First-principles data

Formula & Case & Theory & Remark & Result \\
\hline
low-density amorphous structure of InGaZnO4 at 4.75 grams per cubic centimetre & O atom (bonded to 1 In and 3 Zn; 3.19 Å from the defect) at an O vacancy holding one H (charge -1; as H on metal; the missing O was bonded to 2 In and 1 Ga; nearest metals Ga at 1.9 Å, In at 2.0 Å, In at 2.2 Å, Zn at 3.3 Å and Zn at 3.4 Å) & r²SCAN & such values missed their lab check; a learned potential made the glass; the structure isn't a minimum in HSE06; metals trap two of the electrons, and in HSE06 such forms are almost never as stable as charge +1 & quadrupole coupling C_Q of ¹⁷O 2.92 MHz; field-gradient asymmetry η 0.20 \\
amorphous SiO2 surface with an OH density of 4.1 nm⁻² & reaction C4H10O3P* + H* → C4H10 + HO3P* at a full inhibitor layer of butylphosphonic acid (bound by BuPO3H2 + OH* → PC4H10O3* + H2O; 3.4 per nm²), 1.45 nm² cell & transition-state theory on ωB97M-V//r2SCAN+rVV10 & r2SCAN+rVV10 missed its lab check on layers' densities and losses; one patch of a glass that a learned potential made; other bonds change too; the loss may only thin the layer; the slab has a lower form; with estimated vibrations & log10 of the net rate per site in s⁻¹, ignoring competing reactions (150 °C) -28.0; log10 of the net rate per site in s⁻¹, ignoring competing reactions (250 °C) -20.2; log10 of the net rate per site in s⁻¹, ignoring competing reactions (350 °C) -14.9; log10 of the net rate per site in s⁻¹, ignoring competing reactions (450 °C) -11.1 \\